Computed values

According to LAK on r2SCAN geometries, an O atom (bonded to 1 In, 1 Ga and 2 Zn; 2.73 Å from the defect) at an O vacancy (charge +2; the missing O was bonded to 2 In and 1 Ga; nearest metals In at 2.0 Å, Ga at 2.1 Å, Ga at 2.5 Å, In at 2.7 Å and Ga at 3.3 Å) in amorphous InGaZnO4 (cooled at 3 K/ps) (remark: such values missed their lab check; a learned potential made the glass) has a ¹⁷O quadrupole coupling C_Q (eQV_zz/h) of 3.71 MHz.
According to HSE06 on r2SCAN geometries, an O atom (bonded to 2 Ga and 1 Zn; 4.00 Å from the defect) at interstitial H (charge -1; as H on metal; nearest metals Zn at 1.6 Å, Zn at 1.7 Å, Ga at 3.2 Å, Ga at 3.2 Å and Ga at 3.5 Å) in amorphous Ga-Zn oxide (Ga:Zn = 1:1) (remark: such values missed their lab check; a learned potential made the glass; usually not the lowest form at this charge; includes a lasting rearrangement of the glass) has a ¹⁷O quadrupole coupling C_Q (eQV_zz/h) of 4.09 MHz.
According to DFT-r2SCAN, an O atom (bonded to 2 In and 1 Ga at 1.84 to 2.06 Å) in indium gallium oxide (amorphous, 2 In per 1 Ga) (defect-free quenched configuration #6) (remark: such values missed their lab check; a learned potential made the glass) has a ¹⁷O quadrupole coupling C_Q (eQV_zz/h) of 4.91 MHz and a quadrupolar asymmetry parameter η$_{Q}$ of 0.35.
At the HSE06 on r2SCAN geometries level, an O atom (bonded to 3 In and 1 Ga; 3.03 Å from the defect) at an O vacancy holding two H (charge +2; as one H on metal and a hydroxyl; the missing O was bonded to 2 Ga and 1 Zn; nearest metals Ga at 1.8 Å, Zn at 1.9 Å, Ga at 2.8 Å, Ga at 3.2 Å and In at 3.5 Å) in amorphous In-Ga-Zn-O (In:Ga:Zn = 10:1:1) (remark: such values missed their lab check; a learned potential made the glass) shows a ¹⁷O quadrupole coupling C_Q (eQV_zz/h) of 3.43 MHz.
At the DFT-r2SCAN level, an O atom (bonded to 2 In and 1 Ga at 1.83 to 2.22 Å) in indium gallium oxide (amorphous, 1 In per 1 Ga) (defect-free quenched configuration #5) (remark: such values missed their lab check; a learned potential made the glass) shows a ¹⁷O quadrupole coupling C_Q (eQV_zz/h) of 5.40 MHz and a quadrupolar asymmetry parameter η$_{Q}$ of 0.43.
At the HSE06 on r2SCAN geometries level, an O atom (bonded to 2 In and 2 Zn; 3.22 Å from the defect) at interstitial H (charge +1; as a hydroxyl; nearest metals Zn at 2.4 Å, Zn at 2.4 Å, Zn at 2.6 Å, In at 2.6 Å and In at 2.9 Å) in amorphous In-Zn oxide (In:Zn = 1:3) (remark: such values missed their lab check; a learned potential made the glass) shows a ¹⁷O quadrupole coupling C_Q (eQV_zz/h) of -2.49 MHz.
According to DFT-r2SCAN, an O atom (bonded to 2 Ga and 1 Zn; 3.38 Å from the defect) at interstitial H (charge -1; as H on metal; nearest metals Zn at 1.7 Å, Ga at 1.7 Å, Zn at 2.6 Å, Ga at 3.2 Å and In at 3.3 Å) in amorphous In-Ga-Zn-O (In:Ga:Zn = 1:1:2) (remark: such values missed their lab check; a learned potential made the glass; usually not the lowest form at this charge; includes a lasting rearrangement of the glass) has a ¹⁷O quadrupole coupling C_Q (eQV_zz/h) of 3.83 MHz and a quadrupolar asymmetry parameter η$_{Q}$ of 0.33.
According to HSE06 on r2SCAN geometries, an O atom (bonded to 3 In; 2.88 Å from the defect) at interstitial H (charge +1; as a hydroxyl; nearest metals In at 2.5 Å, In at 2.6 Å, In at 2.7 Å, In at 2.8 Å and Zn at 2.9 Å) in amorphous In-Zn oxide (In:Zn = 5:1) (remark: such values missed their lab check; a learned potential made the glass) has a ¹⁷O quadrupole coupling C_Q (eQV_zz/h) of 5.25 MHz.